Computed values

| Crystal | Symmetry | Case | Theory | Refractive index n at 450 nm (below the direct band gap) | Double refraction at 450 nm (if that is longer than the direct-gap wavelength) |
|---|---|---|---|---|---|
| BiNbO4 | C2/c | gap: HSE06, wavelength: 450, thickness: 500 | r²SCAN with independent particles and HSE06's gap, at 450 nm | 2.60 | 0.247 |
| trigonal PbBi2MgTi2O9 | P3c1, No. 158 | gap: HSE06, wavelength: 450, thickness: 500 | r²SCAN with independent particles and HSE06's gap, at 450 nm | 2.56 | 0.149 |